First-principles data

Formula & Space group & System & Functional & Remark & Result \\
\hline
C$_{20}$H$_{12}$N$_{2}$O$_{8}$ & #2 & - & r²SCAN+rVV10 & - & mean Bader effective charge Q$_{B}$ of C 0.45 e; mean Bader effective charge Q$_{B}$ of H 0.32 e; mean Bader effective charge Q$_{B}$ of O -1.25 e; mean Bader effective charge Q$_{B}$ of N -1.38 e \\
V2P & Pnma & - & r2SCAN & - & hyperbolic bandwidth 0.00 eV; mean interband ε″ (800–2500 nm) 49 \\
Mn2Ni4Zn2C & I4/mmm & - & r2SCAN & - & ⟨V$_{Bader}$⟩(Mn) 10.5 Å3; ⟨V$_{Bader}$⟩(Ni) 12.0 Å3; ⟨V$_{Bader}$⟩(Zn) 12.2 Å3; ⟨V$_{Bader}$⟩(C) 8.6 Å3 \\
Sr2Rh3Si & R-3m & - & r2SCAN & - & real part of the dielectric function at 633 nm -3.8; absorptive part ε$_{2}$ of the complex permittivity for 633 nm light 21 \\
Ag1 Ba1 In1 Sr1 & #38 & - & r2SCAN & - & real part of the dielectric function at 633 nm -4.0; absorptive part ε$_{2}$ of the complex permittivity for 633 nm light 9.5 \\
Br7 Pb3 Tl1 & #12 & - & r²SCAN+rVV10 shifted to the HSE06 gap & - & zero-frequency electronic refractive index 2.29; electronic dielectric constant 5.24; refractive index at a wavelength of 589 nm 2.42; optical anisotropy Δn in the long-wavelength limit 0.114; refractive-index anisotropy at 589 nm 0.155; Abbe number 13 \\
Cd1 Mg30 O32 Zn1 & #123 & - & r2SCAN & - & formation energy relative to the convex hull 17 meV per atom; cohesive energy per atom 5.12 eV per atom; density 3.90 g/cm³ \\
Zn2TaN3 & Cmc21 & - & r2SCAN & - & 3d orbital population per Zn atom (occupied states) 10; barycentre of the filled part of the Zn 3d band referenced to the valence band edge E$_{v}$ -5.37 eV; 5d orbital population per Ta atom (occupied states) 2.8; barycentre of the filled part of the Ta 5d band referenced to the valence band edge E$_{v}$ -3.39 eV; 2p orbital population per N atom (occupied states) 4.5; barycentre of the filled part of the N 2p band referenced to the valence band edge E$_{v}$ -2.71 eV \\
Ba2 Cu1 H6 O6 & #14 & - & r²SCAN+U & - & magnetization M 0.00 μ_B/atom \\
C$_{2}$H$_{3}$KN$_{8}$O$_{2}$ & #2 & - & r²SCAN+rVV10 & - & electron effective mass at 8° from the c axis 1.3 m_e; effective mass of electrons at an angle of 20° to [1$\bar{1}$0] 4.3 m_e; effective mass of electrons at an angle of 14° to [110] 10 m_e \\
Ca1 La8 Ru4 & #12 & 99Ru Mössbauer resonance & r2SCAN & - & average Mössbauer isomer shift (IS) referenced to ruthenium metal 0.26 mm/s \\
Ac2 Br1 F5 & #71 & - & r2SCAN & - & ⟨V$_{Bader}$⟩(Ac) 21.4 Å3; ⟨V$_{Bader}$⟩(Br) 39.4 Å3; ⟨V$_{Bader}$⟩(F) 15.6 Å3 \\
Ag5 Ca1 Y4 & #123 & - & r2SCAN & - & imaginary dielectric function ε$_{2}$ (interband only) at 3 eV 5.8; imaginary dielectric function ε$_{2}$ (interband only) at 5 eV 4.6 \\
C$_{14}$H$_{13}$NO$_{5}$ & #2 & - & r²SCAN+rVV10 shifted to the HSE06 gap & - & zero-frequency electronic refractive index 1.78; electronic dielectric constant 3.18; refractive index at a wavelength of 589 nm 1.84; optical anisotropy Δn in the long-wavelength limit 0.387; refractive-index anisotropy at 589 nm 0.451; Abbe number 18 \\
Cu3 S2 & #8 & - & r2SCAN & - & ⟨V$_{Bader}$⟩(Cu) 12.9 Å3; ⟨V$_{Bader}$⟩(S) 20.7 Å3 \\
Mn1 O6 Ti2 Zn1 & #146 & - & r²SCAN+U & - & bulk modulus K 182 GPa \\
Ag1 Ba2 F12 Ni3 & #12 & - & r²SCAN+U & - & 4d orbital population per Ag atom (occupied states) 9.3; barycentre of the filled part of the Ag 4d band referenced to the valence band edge E$_{v}$ -2.84 eV; 5p orbital population per Ba atom (occupied states) 5.9; barycentre of the filled part of the Ba 5p band referenced to the valence band edge E$_{v}$ -10.77 eV; 3d orbital population per Ni atom (occupied states) 8.1; barycentre of the filled part of the Ni 3d band referenced to the valence band edge E$_{v}$ -1.93 eV \\
Ge1 Mn3 Si2 Ti3 & #189 & - & r²SCAN + spin-orbit coupling & - & magnetic anisotropy constant K 0.25 MJ/m³; magnetocrystalline anisotropy energy 0.069 meV per magnetic atom; magnetocrystalline anisotropy field μ₀H_A 0.94 T; κ (magnetic hardness) 0.84; upper limit of the energy product 89 kJ/m³; spin magnetisation 0.67 T \\
Mn2CoRh9 & P4/mmm & - & r2SCAN & - & fractional change in magnetic moment per fractional change in volume 0.89; hydrostatic bulk modulus 226 GPa \\
Ge1 Sn1 Sr1 & #156 & - & r2SCAN & - & 4p orbital population per Ge atom (occupied states) 3.2; occupied Ge 4p band center relative to the Fermi level -3.21 eV \\
Ca1 Hf1 Ir2 Ti1 & #119 & - & r2SCAN & - & bulk modulus K 133 GPa \\
Ca3 Sr4 Zn2 & #12 & - & r2SCAN & metallic, and in good metals electrons carry most of the heat & ratio of bulk to shear moduli (K/G) 2.53; longitudinal elastic wave velocity (v$_{l}$) 3.13 km/s; shear sound velocity 1.59 km/s; average sound velocity 1.78 km/s; T$_{D}$ 153 K; minimum lattice thermal conductivity 0.29 W m-1 K-1 \\
Y2Te5 & Cmcm & - & r²SCAN+rVV10 & - & lightness (L*) 65; CIE a* 23; color parameter b* 1; C*$_{ab}$ 23 \\
O12 P2 S1 Sc1 Ta1 & #9 & - & r2SCAN & - & mean Bader effective charge Q$_{B}$ of Sc 2.25 e; mean Bader effective charge Q$_{B}$ of Ta 3.14 e; mean Bader effective charge Q$_{B}$ of P 3.91 e; mean Bader effective charge Q$_{B}$ of S 4.17 e; mean Bader effective charge Q$_{B}$ of O -1.45 e \\